Q: What does B3PW91 give for Pt substituting for Ni (site 1 of 2) in Mg2Ni3O8 in C2/m (1 in 6)?
A: The calculated widest gap in the density of states around E_F is 2.737 eV and the calculated E_gap (HOMO-LUMO) is 2.737 eV.

Task: estimate the RS-DDH result for a gallium atom occupying an indium lattice site (site 1 of 5) in In5AlP5As in Pm, #6 (1 in 20).
Answer: calculated widest gap in the density of states around E_F 1.348 eV and calculated E_gap (HOMO-LUMO) 1.348 eV

Task: estimate the HSE06 result for Ga7AlN6P2 in Cm, #8.
Answer: calculated widest gap in the density of states around E_F 0.791 eV and calculated E_gap (HOMO-LUMO) 0.791 eV

Task: estimate the HSE06 result for a 2D form of NpSeO5 (remark: doubtful: the cell isn't fully relaxed).
Answer: calculated widest gap in the density of states around E_F 3.372 eV, calculated E_gap (HOMO-LUMO) 3.372 eV and largest on-site spin moment 0.766 Bohr magnetons

Q: What does B1WC give for a neutral vacant tellurium site (site 1 of 3) in ScSb3Se3Te3 in Cm, #8 (30-atom cell) (remark: doubtful)?
A: The calculated widest gap in the density of states around E_F is 0.735 eV and the calculated E_gap (HOMO-LUMO) is 0.735 eV.

Task: estimate the r2SCAN+D3(BJ)-ATM result for a neutral vacant selenium site (next to 1 Pt and 2 Sn) in a sheet of TiSn2Pt2Se10 (30-atom cell).
Answer: calculated widest gap in the density of states around E_F 0.670 eV and calculated E_gap (HOMO-LUMO) 0.000 eV

Task: estimate the optB88-vdW result for a germanium atom occupying a lead lattice site (site 2 of 2) in Pb3O4 in Pbam, #55 (1 in 12).
Answer: calculated widest gap in the density of states around E_F 1.007 eV and calculated E_gap (HOMO-LUMO) 1.007 eV
In experiments on undoped Pb3O4 (red lead, P42/mbc), the band gap is 2.14 eV.

Q: What does B1WC give for a lead atom occupying a tin lattice site in ZrSnS3Se in Imm2, #44 (1 in 4) (remark: doubtful)?
A: The calculated widest gap in the density of states around E_F is 0.239 eV and the calculated E_gap (HOMO-LUMO) is 0.239 eV.

Q: What does HSE06 give for a gallium atom occupying a sulfur lattice site in K2SCl6 in C2/m, #12 (1 in 4)?
A: The calculated widest gap in the density of states around E_F is 2.791 eV and the calculated E_gap (HOMO-LUMO) is 0.000 eV.

Task: estimate the HSE06 result for a titanium atom occupying a scandium lattice site (site 2 of 2) in Sc2InAlN4 in P4mm, #99 (1 in 8).
Answer: calculated widest gap in the density of states around E_F 0.666 eV and calculated E_gap (HOMO-LUMO) 0.000 eV

Q: What does GAM give for an indium atom occupying a magnesium lattice site (site 4 of 4) in Mg2SeTe in Cm, #8 (1 in 16) (remark: doubtful: the moment doesn't fit the electron count, so bands are partly filled on this k-mesh)?
A: The calculated widest gap in the density of states around E_F is 1.312 eV and the calculated E_gap (HOMO-LUMO) is 0.000 eV.

Q: What does HSE06 give for KCuTe in P63/mmc, #194?
A: The calculated widest gap in the density of states around E_F is 1.679 eV and the calculated E_gap (HOMO-LUMO) is 1.679 eV.